At the HSE06 on r2SCAN+rVV10 geometries level, wurtzite-structure AlN with 8.33% of its cation sites occupied by Yb (0 GPa, one Al44Yb4N48 quasirandom supercell, spatially uniform +P to −P switching through P6_3/mmc) (remark: 4f levels left out) shows a theoretical band gap (at the transition state) of 4.16 eV. According to DD-PBE0 on r2SCAN+rVV10 geometries, SrTiO3 perovskite ((110) film, +0.5% epitaxial strain, P1 structure) (remark: not checked against measurements; its symmetry isn't settled) has a theoretical band gap of 3.43 eV. At the HSE06 on r2SCAN+rVV10 geometries level, polar o-ZrO2 with 3.12% of the cations replaced by Sr and 1.56% of the O sites left vacant as compensation ((111) thin film, +3% epitaxial strain, one Zr31SrO63 SQS supercell, lowest unconstrained path found for ferroelectric switching of 32 f.u.) shows a theoretical band gap (at the transition state) of 5.26 eV. According to optB86b-vdW, a 6-layer stack of BN in Ab Bc Ca Ab Bc Ca stacking (sites lettered from the bottom, anions in capitals) (remark: not checked against measurements) has a theoretical band gap of 3.73 eV. At the DFT (LDA) level, Te-doped t-Hf0.5Zr0.5O2 (P42/nmc, 6.25% Te on cation sites) (stress-free, Hf15Zr15Te2O64 SQS supercell, one configuration) (remark: not checked against measurements) shows a theoretical band gap (counting any defect levels) of 3.32 eV. At the HSE06 on r2SCAN+rVV10 geometries level, tetragonal (P42/nmc) HfO2 co-doped with Gd on 12.5% and Ge on 6.25% of the cation sites, with compensating vacancies on 3.12% of the O sites (stress-free, Hf26Gd4Ge2O62 SQS supercell, one configuration) (remark: not checked against measurements; the tetragonal cell is distorted, and is tetragonal only on average; 4f levels left out) shows a theoretical band gap (counting any defect levels) of 5.86 eV. According to HSE06 on r2SCAN+rVV10 geometries, a stack of α-In2Se3-type In2S3 (fourfold side down), α-In2Se3-type In2S3 (fourfold side up) and α-In2Se3-type In2S3 (fourfold side down) (bottom to top) in AbBcA BaCcB CaAbC stacking (sites lettered from the bottom, anions in capitals) (remark: not checked against measurements) has a theoretical band gap of 1.77 eV. At the r2SCAN+rVV10 level, cubic zinc-blende GaN with 4.17% of the cations substituted by Er (stress-free, Ga46Er2N48 SQS supercell, one configuration) (remark: the same calculation in HSE06 missed its lab check; 4f levels left out) shows a theoretical band gap (counting any defect levels) of 2.22 eV. According to HSE06 on r2SCAN+rVV10 geometries, polar orthorhombic (Pca21) Hf0.5Zr0.5O2 with Ti on 6.25% of the cation sites (film constrained in plane to the (111) net of the polar phase, biaxially strained by -3%, own lowest-energy orientation, alloy modeled by one Hf15Zr15Ti2O64 SQS) (remark: not checked against measurements) has a theoretical band gap (counting any defect levels) of 4.78 eV. According to HSE06 on r2SCAN+rVV10 geometries, Y- and Ta-codoped o-HfO2 (Pca2₁), Y at 3.12% and Ta at 3.12% of the cation sublattice (stress-free, single Hf30YTaO64 special quasirandom structure, collective polarization reversal through the nonpolar tetragonal intermediate) has a theoretical band gap (at the transition state) of 5.69 eV. At the DFT-PBEsol level, wurtzite-structure AlN with 8.33% of its cation sites occupied by Lu ((0001) film, +2% biaxial strain, one Al44Lu4N48 SQS) (remark: the same calculation in HSE06 missed its lab check) shows a theoretical band gap (counting any defect levels) of 3.42 eV. At the HSE06 on r2SCAN+rVV10 geometries level, layered hexagonal (held flat) Al0.67Sc0.33N with Gd on 16.7% of the cation sites (stress-free, one quasi-random Al24Sc16Gd8N48 cell) (remark: this method missed its lab check; 4f levels left out) shows a theoretical band gap (counting any defect levels) of 1.95 eV. At the DD-PBE0 on r2SCAN+rVV10 geometries level, rutile TiO2 with 1 Ti replaced by Al and 1 interstitial hydrogen in a supercell of 8 formula units (lowest-energy configuration found, (001) film under +2% biaxial strain, space group P1) (remark: not checked against measurements) shows a theoretical band gap of 3.57 eV. At the hybrid DFT (HSE06) level, wurtzite-structure AlN with 83.3% of its cation sites occupied by Ga (stress-free, Ga40Al8N48 SQS supercell, one configuration) (remark: this method missed its lab check) shows a theoretical band gap (counting any defect levels) of 3.60 eV. According to r2SCAN+rVV10, polar o-ZrO2 with 6.25% of the cations replaced by Sc and 1.56% of the O sites left vacant as compensation (film constrained in plane to the (001) net of the polar phase, biaxially strained by -1%, own lowest-energy orientation, alloy modeled by one Zr30Sc2O63 SQS) (remark: not checked against measurements) has a theoretical band gap (counting any defect levels) of 3.79 eV. At the hybrid DFT (HSE06) level, monoclinic ZrO2 (P21/c) alloyed with Ce at 3.12% of the metal sites (stress-free, Zr31CeO64 SQS supercell, one configuration) (remark: not checked against measurements) shows a theoretical band gap (counting any defect levels) of 4.23 eV. According to HSE06 on r2SCAN+rVV10 geometries, rs-AlN with 25 cation% Ca and 25 cation% Zr (stress-free, Al24Ca12Zr12N48 SQS supercell, one configuration) (remark: this method missed its lab check) has a theoretical band gap (counting any defect levels) of 2.44 eV. At the HSE06 on r2SCAN+rVV10 geometries level, Pca2_1 HfO2:(Al,Si) with 6.25% Al and 3.12% Si on the cation sublattice and 1.56% charge-compensating V_O on the O sublattice (stress-free, single Hf29Al2SiO63 special quasirandom structure, collective polarization reversal through the nonpolar tetragonal intermediate) (remark: the tetragonal structure is distorted) shows a theoretical band gap (at the transition state) of 5.27 eV. According to HSE06 on r2SCAN+rVV10 geometries, Al-substituted polar orthorhombic ZrO2 with Al on 6.25% of cation sites, having compensating vacancies on 1.56% and uncompensated vacancies on 1.56% of its O sites (stress-free, Zr30Al2O62 SQS supercell, one configuration) (remark: not checked against measurements) has a theoretical band gap (counting any defect levels) of 2.10 eV. According to DFT-PBEsol, wurtzite Al0.75Sc0.25N with Ga on 8.33% of the cation sites ((0001) film at -2% biaxial strain, one quasi-random Al32Sc12Ga4N48 cell) (remark: the same calculation in HSE06 missed its lab check) has a theoretical band gap (counting any defect levels) of 3.63 eV. At the DFT-PBEsol level, the tetragonal (P42/nmc) phase of Hf0.5Zr0.5O2 doped with Sc on 6.25% of cation sites, with 1.56% of the O sites vacant for charge compensation (film constrained in plane to the (001) net of the polar phase, biaxially strained by -2%, own lowest-energy orientation, alloy modeled by one Hf15Zr15Sc2O63 SQS) (remark: not checked against measurements) shows a theoretical band gap (counting any defect levels) of 4.02 eV. At the r2SCAN+rVV10 level, TiO2 in the rutile structure (epitaxial (110) film, 0% in-plane biaxial strain, P42/mnm symmetry) (remark: not checked against measurements) shows a theoretical band gap of 2.21 eV. According to HSE06 on r2SCAN+rVV10 geometries, antipolar orthorhombic Pbca HfO2 with a calcium cation fraction of 3.12% and a compensating oxygen-vacancy concentration of 1.56% of O sites (film constrained in plane to the (001) net of the polar phase, biaxially strained by +1%, own lowest-energy orientation, alloy modeled by one Hf31CaO63 SQS) (remark: not checked against measurements) has a theoretical band gap (counting any defect levels) of 5.55 eV. According to HSE06 on r2SCAN+rVV10 geometries, polar orthorhombic (Pca21) ZrO2 with Ge on 6.25% of the cation sites ((111) film at -1% biaxial strain, one quasi-random Zr30Ge2O64 cell, uniform polarization reversal with the polar and spacer layers swapping roles) has a theoretical band gap (at the transition state) of 5.66 eV.